Simulation summary

| compound | space group | method | volume [Å³ per atom] |
|---|---|---|---|
| tetragonal Au3Zr2 | P4/nmm, no. 129 | r²SCAN+rVV10 | 19 |